{"formula": "rutile GeO2", "sg": "No. 136", "xc": "HSE06", "calculated band gap [eV]": 3.81, "experimental value": "band gap 4.68 eV (rutile)"}